Calculated properties

1. ordered SrTe0.25Se0.75 (space group Pm-3m): DFT (PBE) heat of formation -1.95 eV per atom
2. GaSbAl2N2As2 (space group P3m1), 2 + 2 superlattice: DFT (PBEsol) heat of formation -0.07 eV per atom